| crystal | space group | functional | volume [Å³/atom] |
|---|---|---|---|
| BiYBa | #139 | DFT (r2SCAN) | 37.9 |